DFT results

4H-carborundum, defect pair of an interstitial O atom and a native C interstitial, 4H polytype, charge +2, Cs symmetry, local vibrational mode: the 3rd highest of 6 found about its light atoms; r2SCAN (remark: further local modes may be missing); share of the mode's kinetic energy (on the defect's O): 0.68; share of the mode's kinetic energy (on a C 1.43 Å from the defect's C): 0.10; share of the mode's kinetic energy (on a Si 1.67 Å from the defect's O): 0.06; share of the mode's kinetic energy (on the defect's C): 0.04; share of the mode's kinetic energy (on a C 1.39 Å from the defect's C): 0.03; angle of the motion from the c axis (for the defect's O): 8 degrees